Simulation summary

formula, system, method, remark, result
interstitial H near the interface of pseudomorphic Ge on Si(001), "4.1 Å into the Si from interface 1, bonded to 2 Si at charge +1, bonded to 1 Si at charge -1", HSE06 hybrid DFT, one site in one model; its depth differs with its charge; this method missed its lab check, "effective electron correlation energy, U_eff, of the defect in charge state 0 -0.32 eV"
vacant As site near the boundary between HfO2 and GaAs(110), "0.9 Å into the GaAs from interface 1, the upper (110) face of GaAs against HfO2, site bonded to 3 Ga + 1 Hf", HISS, one site in one model; includes a wider rearrangement of the stack; the defect moves or rebonds away from this site; not converged with the cell's size; the same calculation in HSE06 missed its lab check, "effective electron correlation energy, U_eff, of the defect in charge state -1 0.62 eV; effective electron correlation energy, U_eff, of the defect in charge state -2 -0.26 eV"
Ge vacancy near the interface of pseudomorphic Si on Si0.75Ge0.25(001), "Si0.75Ge0.25 side of interface 1, d = 7.5 Å, NN = 2 Ge + 2 Si", HISS, one site in one model; a nearby site is lower; a lower state of another sort isn't counted; includes a wider rearrangement of the stack; the same calculation in HSE06 missed its lab check, "effective electron correlation energy, U_eff, of the defect in charge state -1 0.41 eV"
a-InGaZnO (In:Ga:Zn = 2:1:3) with one O atom replaced by N, "substituting an O whose pristine bonds were Ga 1.86 Å, Zn 1.95 Å, Ga 1.95 Å", HISS, "a learned potential made the glass; not checked against measurements, and a related check on crystals missed; a single hole may be bound too weakly; one site in one model", effective Hubbard correlation energy U of the defect -0.96 eV
interstitial Si near the interface of Si4O5N2 on Si(001), "1.2 Å into the Si from interface 1, bonded to 1 N + 1 O + 1 Si at charge +2, bonded to 1 N + 3 Si at charge 0", HISS, one site in one model; the same calculation in HSE06 missed its lab check, "effective electron correlation energy, U_eff, of the defect in charge state +1 -0.23 eV"
"N_O substitutional defect near the SiO2/GaN interface, polar-face model", "interface 1 between GaN (Ga face, (0001)) and amorphous SiO2, 2.3 Å into the SiO2, 2 Si nearest neighbours", HISS, one site in one model; the same calculation in HSE06 missed its lab check, "effective electron correlation energy, U_eff, of the defect in charge state 0 1.94 eV"
interstitial-type O defect near the boundary of non-crystalline ZrO2 on non-crystalline Al2O3, "at a depth of 0.9 Å in amorphous Al2O3 from interface 1, bonded to 2 Al + 1 Zr for q = +2 and to 3 Al for q = -2", HSE06 hybrid DFT, one site in one model; the defect moves or rebonds away from this site; not converged with the cell's size; this method missed its lab check, "effective electron correlation energy, U_eff, of the defect in charge state +1 -0.48 eV"
interstitial-type C defect near the boundary of non-crystalline Al2O3 on non-crystalline InGaZn4O7, "5.7 Å into the amorphous InGaZn4O7 from interface 2, bonded to 3 O at charge +4, bonded to 1 In + 2 O at charge +2", TASK, one site in one model; includes a wider rearrangement of the stack; not converged with the cell's size; an unsure charge correction; its depth differs with its charge; the same calculation in HSE06 missed its lab check, "effective electron correlation energy, U_eff, of the defect in charge state +3 -3.02 eV"
"Si_C near the interface of SiO2 on polar 4H-SiC faces, structure model 3", "4H-SiC(000-1) C face against SiO2, interface 2, 5.8 Å into the 4H-SiC, 4 Si nearest neighbours", HISS, one site in one model; the same calculation in HSE06 missed its lab check, "effective electron correlation energy, U_eff, of the defect in charge state +1 0.69 eV"
O interstitial near the m-HfO2(001)/a-SiO2 interface, "5.5 Å deep in the amorphous SiO2 measured from interface #1, number of bonds: 1 to O for charge +2 e, 2 to Si for charge -2 e", TASK, one site in one model; includes a wider rearrangement of the stack; the defect moves or rebonds away from this site; its depth differs with its charge; the same calculation in HSE06 missed its lab check, "effective electron correlation energy, U_eff, of the defect in charge state +1 -2.17 eV; effective electron correlation energy, U_eff, of the defect in charge state 0 2.18 eV"
oxygen vacancy near the a-La2O3/a-SiO2 interface, "at a depth of 5.8 Å in amorphous SiO2 from interface 2, 2-fold coordinated by Si", HISS, one site in one model; includes a wider rearrangement of the stack; not converged with the cell's size; an unsure charge correction; the same calculation in HSE06 missed its lab check, "effective electron correlation energy, U_eff, of the defect in charge state +1 -3.26 eV"
interstitial O near the interface in model 2 of a-SiO2 on a-InGaZnO4, "in InGaZnO4 (amorphous), d = 4.0 Å from interface 2, bonded neighbours 2 In + 1 Zn and 2 In + 1 Zn in charge states +1 and -2, respectively", HSE06 hybrid DFT, one site in one model; the defect moves or rebonds away from this site; not converged with the cell's size; its depth differs with its charge; this method missed its lab check, "effective electron correlation energy, U_eff, of the defect in charge state 0 1.08 eV; effective electron correlation energy, U_eff, of the defect in charge state -1 -0.79 eV"